Simulation summary

r2SCAN+SOC gives conduction electrons in triclinic MgGaAlTe2Se2 in P1 a Seebeck coefficient α for a doping density of 1e+18/cm³ at 900 K of -607 μV/K, a Seebeck coefficient α for a doping density of 1e+19/cm³ at 900 K of -412 μV/K, a Seebeck coefficient α for a doping density of 1e+20/cm³ at 900 K of -234 μV/K and a Seebeck coefficient α for a doping density of 1e+21/cm³ at 900 K of -101 μV/K.

r2SCAN+SOC predicts that conduction electrons in orthorhombic AgBiZrS4 in Imma (remark: The undoped crystal's own electrons and holes change the coefficient by 10 μV/K or more up to 10¹⁸ per cm³ at 900 K, and the second set's often at heavier doping and lower temperature too. Those values hang on the gap, and on giving electrons and holes the same relaxation time. r2SCAN usually makes a gap too narrow. HSE06 gives these bands a gap of 1.32 eV) has a Seebeck coefficient α for a doping density of 1e+18/cm³ at 900 K of -448 μV/K, a Seebeck coefficient α for a doping density of 1e+19/cm³ at 900 K of -417 μV/K, a Seebeck coefficient α for a doping density of 1e+20/cm³ at 900 K of -231 μV/K and a Seebeck coefficient α for a doping density of 1e+21/cm³ at 900 K of -72 μV/K.

r2SCAN+SOC predicts that conduction electrons in ferroelectric lithium metatantalate has a Seebeck coefficient α for a doping density of 1e+18/cm³ at 900 K of -815 μV/K, a Seebeck coefficient α for a doping density of 1e+19/cm³ at 900 K of -617 μV/K, a Seebeck coefficient α for a doping density of 1e+20/cm³ at 900 K of -419 μV/K and a Seebeck coefficient α for a doping density of 1e+21/cm³ at 900 K of -223 μV/K.

r2SCAN+SOC gives conduction electrons in triclinic Zr2ON2 in P1 a Seebeck coefficient α for a doping density of 1e+18/cm³ at 900 K of -584 μV/K, a Seebeck coefficient α for a doping density of 1e+19/cm³ at 900 K of -387 μV/K, a Seebeck coefficient α for a doping density of 1e+20/cm³ at 900 K of -198 μV/K and a Seebeck coefficient α for a doping density of 1e+21/cm³ at 900 K of -49 μV/K.

HSE06+SOC gives conduction electrons in triclinic LuWO4Cl in P-1 a Seebeck coefficient α for a doping density of 1e+18/cm³ at 900 K of -723 μV/K, a Seebeck coefficient α for a doping density of 1e+19/cm³ at 900 K of -525 μV/K, a Seebeck coefficient α for a doping density of 1e+20/cm³ at 900 K of -330 μV/K and a Seebeck coefficient α for a doping density of 1e+21/cm³ at 900 K of -152 μV/K.

HSE06+SOC predicts that hole carriers in rhombohedral LaMg3Sb3 in R-3 has a Seebeck coefficient α for a doping density of 1e+18/cm³ at 900 K of 479 μV/K, a Seebeck coefficient α for a doping density of 1e+19/cm³ at 900 K of 350 μV/K, a Seebeck coefficient α for a doping density of 1e+20/cm³ at 900 K of 182 μV/K and a Seebeck coefficient α for a doping density of 1e+21/cm³ at 900 K of 64 μV/K.

HSE06+SOC predicts that hole carriers in tetragonal SrCaMo2O8 in I-4m2 (remark: The holes are so heavy that they may hop rather than move in bands, which the calculation assumes) has a Seebeck coefficient α for a doping density of 1e+18/cm³ at 900 K of 905 μV/K, a Seebeck coefficient α for a doping density of 1e+19/cm³ at 900 K of 707 μV/K, a Seebeck coefficient α for a doping density of 1e+20/cm³ at 900 K of 508 μV/K and a Seebeck coefficient α for a doping density of 1e+21/cm³ at 900 K of 310 μV/K.

r2SCAN+SOC gives electrons in Mg2OSe in Pmmn a Seebeck coefficient α for a doping density of 1e+18/cm³ at 900 K of -557 μV/K, a Seebeck coefficient α for a doping density of 1e+19/cm³ at 900 K of -364 μV/K, a Seebeck coefficient α for a doping density of 1e+20/cm³ at 900 K of -202 μV/K and a Seebeck coefficient α for a doping density of 1e+21/cm³ at 900 K of -91 μV/K.